| Formula | Case | Method | Metastable acceptor level (0/1−) above E_v [eV] | Metastable double acceptor level (1−/2−) above E_v [eV] |
|---|---|---|---|---|
| monoclinic HfO₂ | Ti–Mg defect pair (Ti_Hf–Mg_Hf) | r2SCAN meta-GGA | 0.72 | 0.35 |